DFT results

According to rev-vdW-DF2, MoO2Br2* on Al-precovered Mo(321), 5.4 Al nm⁻² (1.11 nm² cell) (remark: it may split as it lands) has a longest molybdenum-oxygen bond length in the adsorbate of 2.10 angstrom.